DFT results

When Co(CH2CHCH2)(CO)2 on the Si-terminated (111) surface of CoSi2 is calculated with rev-vdW-DF2 (remark: some starts fell apart, so it may be short-lived), the shortest Co–Si bond length between adsorbate and surface is 2.21 Å, the shortest bond from adsorbate Co to surface Co is 2.61 Å, the shortest C–Si bond length between adsorbate and surface is 1.93 Å, the shortest C–Co bond length between adsorbate and surface is 1.86 Å, the shortest O–Si bond length between adsorbate and surface is 1.88 Å and the longest Co–C bond in the adsorbed species is 2.19 Å. When the reaction Si* + F* + Hacac(g) → Si(acac)* + HF(g) at a top Si atom (originally bonded to 3 O and 1 F) on α-cristobalite SiO2(101) with 4.9 × 10¹⁴ F atoms per cm² (1.63 nm² cell) is calculated with rev-vdW-DF2//r2SCAN+rVV10 (remark: not checked against measurements), the reaction energy ΔE for taking up the ligand is 0.48 eV. We ran RPBE on W migration by the vacancy mechanism in rock-salt TiN (space group Fm-3m) (path: the lowest for long-range travel, on Ti's site, paired with a vacancy of Ti) (remark: not checked against measurements) and found that its E_mig is 4.12 eV. When Se on O's site in monoclinic HfO2 (space group P21/c) (on the O site with 3 Hf neighbours at a mean 2.08 Å, net spin 1 μB at charge +3 and 0 μB at charge +2) is calculated with HSE06 (remark: it has rearranged away from the named sites; one charge is never the lowest (negative U); such values missed their lab check), the relaxation energy in charge state +3, from the equilibrium geometry of charge state +2 is 1.08 eV, the S (q = +3, from the q = +2 geometry) is 32, the accepting-mode phonon energy ħΩ for charge state +3, along the +3/+2 configuration coordinate is 28 meV, the relaxation energy in charge state +2, from the equilibrium geometry of charge state +3 is 1.09 eV, the S (q = +2, from the q = +3 geometry) is 38 and the accepting-mode phonon energy ħΩ for charge state +2, along the +3/+2 configuration coordinate is 23 meV.